Simulation summary

Crystal, Symmetry, System, Theory, D(E) averaged from about 0.2 eV below to about 0.2 eV above EF [states/eV per atom]
(110) LaYAgCu surface, #99, 10.0 Å thick, HSE, 0.748
(100) WRu₃ surface, #139, 9.5 Å thick, HSE, 0.724